When cubic Ti3Sr4GeO12 [Im-3m, cubic] is calculated with r2SCAN meta-GGA, the bulk modulus is 191 GPa, the shear modulus is 125 GPa and the Young's modulus is 308 GPa.